DFT results

2H-WS2 [P63/mmc] by DFT-LDA -> ΔH_f -1.1 eV atom⁻¹; vs experiment: formation enthalpy -259.4 kJ/mol (C7, 298.15 K)
HgSiCSe [R3m] by PBE+D3(BJ) -> ΔH_f 0.7 eV atom⁻¹
Li2CaNb2O7 [Cmcm] by MACE-MPA-0+D3(BJ) (machine-learned potential) -> ΔH_f -2.8 eV atom⁻¹
TaNbV2O10 [Pm] by DFT (PBEsol) (remark: doubtful: it relaxed to a cell whose proportions differ from the given one's by over 8%) -> ΔH_f -2.5 eV atom⁻¹
TaNbP2 [Imm2] by PET-MAD-S 1.6 (machine-learned potential) -> ΔH_f -1.1 eV atom⁻¹
2H-LiNbS2 by PET-OMat-S (machine-learned potential) -> ΔH_f -1.3 eV atom⁻¹
Sr2ZrTiO6 [P4/m] by MACE-MPA-0+D3(BJ) (machine-learned potential) -> ΔH_f -3.4 eV atom⁻¹
Ge5SSe2Te2 [R3m] by SevenNet-0 (machine-learned potential) -> ΔH_f -0.2 eV atom⁻¹
Ta2NbGe6 [C222] by DFT-LDA (remark: doubtful: it includes the strain energy of another functional's geometry) -> ΔH_f -0.4 eV atom⁻¹
spinel Y2MgS4 by PET-OMat-S+D3(BJ) (machine-learned potential) -> ΔH_f -2.0 eV atom⁻¹
Sn4Si3Ge5 [Cm] by r2SCAN meta-GGA -> ΔH_f 0.1 eV atom⁻¹
CdSn3O4 [Amm2], nanosheet, 1 layer thick by PBE+D3(BJ) -> ΔH_f -1.1 eV atom⁻¹
NaBiTi2O6 [R3] by DFT (PBEsol) -> ΔH_f -2.5 eV atom⁻¹
GaAl5PAs5 [Pm] by PBE+D3 (remark: doubtful: it includes the strain energy of another functional's geometry) -> ΔH_f -0.5 eV atom⁻¹
Ca3Ag3PSb2 [P-6] by r2SCAN meta-GGA -> ΔH_f -0.8 eV atom⁻¹
cubic barium difluoride by DFT-LDA (remark: doubtful: it includes the strain energy of another functional's geometry) -> ΔH_f -4.1 eV atom⁻¹; vs experiment: formation enthalpy -1207.1 kJ/mol (298 K)